Compound	System	Functional	Remark	Mg 2p3/2 CLS relative to the substrate component [eV]
bare MgO (100) substrate	surface Mg atom (bonded to 5 O, and to F of the adsorbate; level with the adsorbate-free surface's top heavy atom) beside intact adsorbed hexafluoroacetylacetone (enol), adsorbed at a surface density of 0.71 × 10¹⁴ per cm²	HSE06 ΔSCF on r2SCAN+rVV10 geometries	its lab check passed, but had no case like this; at best metastable, as a reacted form is lower; a bond of the surface opens	1.07